Computed values

Within PET-OMAD-S (machine-learned potential), Cu3In2 [No. 12] is found to have an elastic-constant Debye temperature TD of 261.5 K. Sr2Au2InGa5 [No. 5] was studied in r²SCAN, where its elastic-constant Debye temperature TD equals 234.5 K. TaPtNi2 [No. 123] was studied in r²SCAN, where its elastic-constant Debye temperature TD equals 281.0 K. Ga4AlAs3Sb2 [No. 44] was studied in SevenNet-0+D3(BJ) (machine-learned potential), where its elastic-constant Debye temperature TD equals 230.2 K. LaNi2In [No. 194] was studied in SevenNet-l3i5 (machine-learned potential), where its elastic-constant Debye temperature TD equals 220.9 K. Within PET-OMAD-S (machine-learned potential), InGa3Al2N6 [No. 21] is found to have an elastic-constant Debye temperature TD of 590.1 K. Within PBEsol, Mg3YTe4 [Cmmm] is found to have an elastic-constant Debye temperature TD of 227.4 K. Within HSE06, MgY2 [No. 139] (cell parameters taken from MgLa2) is found to have an elastic-constant Debye temperature TD of 275.5 K. Within r²SCAN, SrAu2 [P6/mmm] (on the lattice of BaAu2) is found to have an elastic-constant Debye temperature TD of 122.7 K. Within r²SCAN, FeRu2Ga [Fm-3m] (at 6 GPa) is found to have an elastic-constant Debye temperature TD of 489.0 K. Within PBEsol, Mg3Cd2ZnS6 [No. 156] is found to have an elastic-constant Debye temperature TD of 280.5 K. BaSrGe2Se4 [P2/m] was studied in PBEsol, where its elastic-constant Debye temperature TD equals 259.5 K. Within AM05, Cd4SSe2Te [I-42m] is found to have an elastic-constant Debye temperature TD of 178.0 K. Within PBEsol, YMnIn [No. 12] is found to have an elastic-constant Debye temperature TD of 284.1 K. Rb2HgSnSe4 [No. 121] (cell parameters taken from K2HgSnSe4) was studied in r²SCAN, where its elastic-constant Debye temperature TD equals 177.9 K. TiPtAl2 [No. 123] was studied in PBEsol, where its elastic-constant Debye temperature TD equals 373.6 K.